{"compound": "β-silicon nitride", "system": "nitrogen-vacancy-assisted migration of nitrogen-site oxygen, path: the lowest for long-range travel along one line, charge +2", "method": "r²SCAN", "remark": "a rival form or path lies close; the pair may not be bound; not checked against measurements", "activation volume for migration (positive when the barrier increases with pressure) [Å3]": 2.9, "dE_m/dε for in-plane biaxial strain, (001) plane (ε > 0 in tension) [meV/%]": 100, "(∂Em/∂ε)_min over orientations, uniaxial stress along [100], tension positive [meV/%]": -9, "maximum strain derivative of the migration barrier over orientations, uniaxial stress along [100] (tensile strain positive) [meV/%]": 92}
{"compound": "C (carbon)", "space_group": "Fd-3m", "system": "migration of the chlorine interstitial, path: the lowest for long-range travel, charge +1", "method": "HSE", "remark": "the same calculation in r2SCAN missed its lab check", "activation volume for migration (positive when the barrier increases with pressure) [Å3]": 0.0, "biaxial strain sensitivity of the activation energy for migration, (001) plane, tension positive, signed minimum over orientations [meV/%]": -183, "biaxial strain sensitivity of the activation energy for migration, (001) plane, tension positive, signed maximum over orientations [meV/%]": 331, "(∂Em/∂ε)_min over orientations, uniaxial stress along [110], tension positive [meV/%]": -127, "maximum strain derivative of the migration barrier over orientations, uniaxial stress along [110] (tensile strain positive) [meV/%]": 281}
{"compound": "α-alumina", "space_group": "R-3c", "system": "migration of the zinc interstitial, path: the lowest for long-range travel, charge +2", "method": "HSE", "remark": "a rival form or path lies close; not checked against measurements", "activation volume for migration (positive when the barrier increases with pressure) [Å3]": 9.3, "dE_m/dε for in-plane biaxial strain, (001) plane (ε > 0 in tension) [meV/%]": 18, "(∂Em/∂ε)_min over orientations, uniaxial stress along [100], tension positive [meV/%]": -18, "maximum strain derivative of the migration barrier over orientations, uniaxial stress along [100] (tensile strain positive) [meV/%]": 27}
{"compound": "W (tungsten)", "system": "tungsten-vacancy-assisted migration of tungsten-site aluminum, path: the lowest for long-range travel", "method": "GGA-PBEsol", "remark": "this method missed its lab check", "activation volume for migration (positive when the barrier increases with pressure) [Å3]": 0.7, "biaxial strain sensitivity of the activation energy for migration, (110) plane, tension positive, signed minimum over orientations [meV/%]": -77, "biaxial strain sensitivity of the activation energy for migration, (110) plane, tension positive, signed maximum over orientations [meV/%]": 55, "(∂Em/∂ε)_min over orientations, uniaxial stress along [100], tension positive [meV/%]": -11, "maximum strain derivative of the migration barrier over orientations, uniaxial stress along [100] (tensile strain positive) [meV/%]": 2}
{"compound": "GaAs (gallium arsenide)", "system": "arsenic-vacancy-assisted migration of arsenic-site phosphorus, path: the lowest for long-range travel, charge +1", "method": "HSE", "remark": "a rival form or path lies close; the same calculation in r2SCAN missed its lab check", "activation volume for migration (positive when the barrier increases with pressure) [Å3]": 9.5, "biaxial strain sensitivity of the activation energy for migration, (001) plane, tension positive, signed minimum over orientations [meV/%]": -165, "biaxial strain sensitivity of the activation energy for migration, (001) plane, tension positive, signed maximum over orientations [meV/%]": 149, "(∂Em/∂ε)_min over orientations, uniaxial stress along [110], tension positive [meV/%]": -98, "maximum strain derivative of the migration barrier over orientations, uniaxial stress along [110] (tensile strain positive) [meV/%]": 110}
{"compound": "α-quartz SiO2", "space_group": "P3221", "system": "Hf migration by the interstitial mechanism, path: the lowest for long-range travel along one line, charge +4", "method": "GGA-PBEsol", "remark": "depends on the cell's size; a rival form or path lies close; not checked against measurements", "activation volume for migration (positive when the barrier increases with pressure) [Å3]": 8.6, "dE_m/dε for in-plane biaxial strain, (001) plane (ε > 0 in tension) [meV/%]": -123, "(∂Em/∂ε)_min over orientations, uniaxial stress along [100], tension positive [meV/%]": -69, "maximum strain derivative of the migration barrier over orientations, uniaxial stress along [100] (tensile strain positive) [meV/%]": -39}
{"compound": "Ag (silver)", "system": "migration of the fluorine interstitial, path: the lowest for long-range travel", "method": "RPBE", "remark": "a doubtful electronic state; the same calculation in PBEsol missed its lab check", "activation volume for migration (positive when the barrier increases with pressure) [Å3]": 2.5, "biaxial strain sensitivity of the activation energy for migration, (111) plane, tension positive, signed minimum over orientations [meV/%]": -75, "biaxial strain sensitivity of the activation energy for migration, (111) plane, tension positive, signed maximum over orientations [meV/%]": 7, "slope of the hopping barrier versus tensile strain for uniaxial loading along [100] [meV/%]": -2}
{"compound": "Ta (tantalum)", "space_group": "Im-3m", "system": "tantalum-vacancy-assisted migration of tantalum-site tin, path: the lowest for long-range travel", "method": "RPBE", "remark": "a rival form or path lies close; the same calculation in PBEsol missed its lab check", "activation volume for migration (positive when the barrier increases with pressure) [Å3]": 0.5, "biaxial strain sensitivity of the activation energy for migration, (110) plane, tension positive, signed minimum over orientations [meV/%]": -57, "biaxial strain sensitivity of the activation energy for migration, (110) plane, tension positive, signed maximum over orientations [meV/%]": 37, "(∂Em/∂ε)_min over orientations, uniaxial stress along [100], tension positive [meV/%]": -8, "maximum strain derivative of the migration barrier over orientations, uniaxial stress along [100] (tensile strain positive) [meV/%]": 2}
{"compound": "wurtzite GaN", "space_group": "P63mc", "system": "Al migration by the interstitial mechanism, path: the lowest for long-range travel within one plane, charge +1", "method": "r²SCAN", "remark": "a rival form or path lies close; not checked against measurements", "activation volume for migration (positive when the barrier increases with pressure) [Å3]": 0.5, "dE_m/dε for in-plane biaxial strain, (001) plane (ε > 0 in tension) [meV/%]": -71, "(∂Em/∂ε)_min over orientations, uniaxial stress along [100], tension positive [meV/%]": -78, "maximum strain derivative of the migration barrier over orientations, uniaxial stress along [100] (tensile strain positive) [meV/%]": 32}
{"compound": "3C-silicon carbide", "space_group": "F-43m", "system": "migration of the phosphorus interstitial, path: the lowest for long-range travel, charge +1", "method": "GGA-PBEsol", "remark": "a change of spin could lower the barrier; a rival form or path lies close; not checked against measurements", "activation volume for migration (positive when the barrier increases with pressure) [Å3]": -5.6, "biaxial strain sensitivity of the activation energy for migration, (001) plane, tension positive, signed minimum over orientations [meV/%]": 40, "biaxial strain sensitivity of the activation energy for migration, (001) plane, tension positive, signed maximum over orientations [meV/%]": 153, "(∂Em/∂ε)_min over orientations, uniaxial stress along [110], tension positive [meV/%]": -25, "maximum strain derivative of the migration barrier over orientations, uniaxial stress along [110] (tensile strain positive) [meV/%]": 138}
{"compound": "monoclinic HfO2", "space_group": "P21/c", "system": "Ag migration by the interstitial mechanism, path: the lowest for long-range travel within one plane, charge +2", "method": "HSE", "remark": "a rival form or path lies close; not checked against measurements", "activation volume for migration (positive when the barrier increases with pressure) [Å3]": 5.6}
{"compound": "C54 TiSi2", "space_group": "Fddd", "system": "Ta migration by the vacancy mechanism, path: the lowest for long-range travel, on Ti's site, paired with a vacancy of Ti", "method": "GGA-PBEsol", "remark": "a rival form or path lies close; not checked against measurements", "activation volume for migration (positive when the barrier increases with pressure) [Å3]": 9.1, "dE_m/dε for in-plane biaxial strain, (001) plane (ε > 0 in tension) [meV/%]": -129, "slope of the hopping barrier versus tensile strain for uniaxial loading along [100] [meV/%]": -30}
{"compound": "HfZrO4", "space_group": "Pc", "system": "N migration by the interstitial mechanism, an ordered alloy, path: the lowest for long-range travel along one line, charge -3", "method": "GGA-PBEsol", "remark": "a rival form or path lies close; not checked against measurements", "activation volume for migration (positive when the barrier increases with pressure) [Å3]": -2.3, "dE_m/dε for in-plane biaxial strain, (001) plane (ε > 0 in tension) [meV/%]": 121, "slope of the hopping barrier versus tensile strain for uniaxial loading along [100] [meV/%]": 60}
{"compound": "hcp Co", "space_group": "P63/mmc", "system": "Nb migration by the vacancy mechanism, path: the lowest for long-range travel, on Co's site, paired with a vacancy of Co", "method": "RPBE", "remark": "a rival form or path lies close; this method missed its lab check", "activation volume for migration (positive when the barrier increases with pressure) [Å3]": 2.8, "dE_m/dε for in-plane biaxial strain, (001) plane (ε > 0 in tension) [meV/%]": -28, "(∂Em/∂ε)_min over orientations, uniaxial stress along [100], tension positive [meV/%]": -46, "maximum strain derivative of the migration barrier over orientations, uniaxial stress along [100] (tensile strain positive) [meV/%]": 50}
{"compound": "Ir (iridium)", "system": "iridium-vacancy-assisted migration of iridium-site cobalt, path: the lowest for long-range travel", "method": "RPBE", "remark": "the same calculation in PBEsol missed its lab check", "activation volume for migration (positive when the barrier increases with pressure) [Å3]": 2.6, "biaxial strain sensitivity of the activation energy for migration, (111) plane, tension positive, signed minimum over orientations [meV/%]": -119, "biaxial strain sensitivity of the activation energy for migration, (111) plane, tension positive, signed maximum over orientations [meV/%]": -59, "(∂Em/∂ε)_min over orientations, uniaxial stress along [100], tension positive [meV/%]": -128, "maximum strain derivative of the migration barrier over orientations, uniaxial stress along [100] (tensile strain positive) [meV/%]": 29}
{"compound": "Rh (rhodium)", "system": "rhodium-vacancy-assisted migration of rhodium-site zirconium, path: the lowest for long-range travel", "method": "GGA-PBEsol", "remark": "this method missed its lab check", "activation volume for migration (positive when the barrier increases with pressure) [Å3]": 2.9, "biaxial strain sensitivity of the activation energy for migration, (111) plane, tension positive, signed minimum over orientations [meV/%]": -106, "biaxial strain sensitivity of the activation energy for migration, (111) plane, tension positive, signed maximum over orientations [meV/%]": -51, "(∂Em/∂ε)_min over orientations, uniaxial stress along [100], tension positive [meV/%]": -148, "maximum strain derivative of the migration barrier over orientations, uniaxial stress along [100] (tensile strain positive) [meV/%]": 69}
{"compound": "MgO (magnesium oxide)", "system": "migration of the sodium interstitial, path: the lowest for long-range travel, charge +1", "method": "HSE", "remark": "a rival form or path lies close; not checked against measurements", "activation volume for migration (positive when the barrier increases with pressure) [Å3]": 2.0, "biaxial strain sensitivity of the activation energy for migration, (001) plane, tension positive, signed minimum over orientations [meV/%]": -326, "biaxial strain sensitivity of the activation energy for migration, (001) plane, tension positive, signed maximum over orientations [meV/%]": 120, "(∂Em/∂ε)_min over orientations, uniaxial stress along [110], tension positive [meV/%]": -174, "maximum strain derivative of the migration barrier over orientations, uniaxial stress along [110] (tensile strain positive) [meV/%]": 57}
{"compound": "cubic yttrium oxide", "space_group": "Ia-3", "system": "yttrium-vacancy-assisted migration of yttrium-site silicon, path: the lowest for long-range travel, charge -2", "method": "r²SCAN", "remark": "a rival form or path lies close; not checked against measurements", "activation volume for migration (positive when the barrier increases with pressure) [Å3]": -7.0, "biaxial strain sensitivity of the activation energy for migration, (001) plane, tension positive, signed minimum over orientations [meV/%]": -17, "biaxial strain sensitivity of the activation energy for migration, (001) plane, tension positive, signed maximum over orientations [meV/%]": 195, "(∂Em/∂ε)_min over orientations, uniaxial stress along [110], tension positive [meV/%]": -47, "maximum strain derivative of the migration barrier over orientations, uniaxial stress along [110] (tensile strain positive) [meV/%]": 189}
{"compound": "m-zirconia", "system": "migration of the hydrogen interstitial, path: the lowest for long-range travel within one plane, charge +1", "method": "GGA-PBEsol", "remark": "a rival form or path lies close; not checked against measurements", "activation volume for migration (positive when the barrier increases with pressure) [Å3]": 1.5, "dE_m/dε for in-plane biaxial strain, (001) plane (ε > 0 in tension) [meV/%]": -6, "slope of the hopping barrier versus tensile strain for uniaxial loading along [100] [meV/%]": 3}
{"compound": "tetragonal germanium dioxide", "system": "oxygen-vacancy-assisted migration of oxygen-site fluorine, path: the lowest for long-range travel, charge +1", "method": "r²SCAN", "remark": "a rival form or path lies close; a loosely converged saddle; not checked against measurements", "activation volume for migration (positive when the barrier increases with pressure) [Å3]": 14.9, "dE_m/dε for in-plane biaxial strain, (001) plane (ε > 0 in tension) [meV/%]": -387, "slope of the hopping barrier versus tensile strain for uniaxial loading along [100] [meV/%]": -102}
{"compound": "Ru (ruthenium)", "system": "ruthenium-vacancy-assisted migration of ruthenium-site silicon, path: the lowest for long-range travel", "method": "RPBE", "remark": "a rival form or path lies close; the same calculation in PBEsol missed its lab check", "activation volume for migration (positive when the barrier increases with pressure) [Å3]": 2.2, "dE_m/dε for in-plane biaxial strain, (001) plane (ε > 0 in tension) [meV/%]": -81, "(∂Em/∂ε)_min over orientations, uniaxial stress along [100], tension positive [meV/%]": -69, "maximum strain derivative of the migration barrier over orientations, uniaxial stress along [100] (tensile strain positive) [meV/%]": 47}
{"compound": "Mo (molybdenum)", "system": "migration of the helium interstitial, path: the lowest for long-range travel", "method": "r²SCAN", "remark": "the same calculation in PBEsol missed its lab check", "activation volume for migration (positive when the barrier increases with pressure) [Å3]": 0.2, "biaxial strain sensitivity of the activation energy for migration, (110) plane, tension positive, signed minimum over orientations [meV/%]": -37, "biaxial strain sensitivity of the activation energy for migration, (110) plane, tension positive, signed maximum over orientations [meV/%]": 11, "(∂Em/∂ε)_min over orientations, uniaxial stress along [100], tension positive [meV/%]": -13, "maximum strain derivative of the migration barrier over orientations, uniaxial stress along [100] (tensile strain positive) [meV/%]": 4}
{"compound": "Si (silicon)", "system": "migration of the tungsten interstitial, path: the lowest for long-range travel, charge 0", "method": "HSE", "remark": "a change of spin could lower the barrier; the same calculation in r2SCAN missed its lab check", "activation volume for migration (positive when the barrier increases with pressure) [Å3]": 16.1, "biaxial strain sensitivity of the activation energy for migration, (001) plane, tension positive, signed minimum over orientations [meV/%]": -138, "biaxial strain sensitivity of the activation energy for migration, (001) plane, tension positive, signed maximum over orientations [meV/%]": -95, "(∂Em/∂ε)_min over orientations, uniaxial stress along [110], tension positive [meV/%]": -79, "maximum strain derivative of the migration barrier over orientations, uniaxial stress along [110] (tensile strain positive) [meV/%]": -9}
{"compound": "Al (aluminum)", "system": "migration of the nitrogen interstitial, path: the lowest for long-range travel", "method": "GGA-PBEsol", "remark": "this method missed its lab check", "activation volume for migration (positive when the barrier increases with pressure) [Å3]": -0.6, "biaxial strain sensitivity of the activation energy for migration, (111) plane, tension positive, signed minimum over orientations [meV/%]": -16, "biaxial strain sensitivity of the activation energy for migration, (111) plane, tension positive, signed maximum over orientations [meV/%]": 14, "(∂Em/∂ε)_min over orientations, uniaxial stress along [100], tension positive [meV/%]": -20, "maximum strain derivative of the migration barrier over orientations, uniaxial stress along [100] (tensile strain positive) [meV/%]": 42}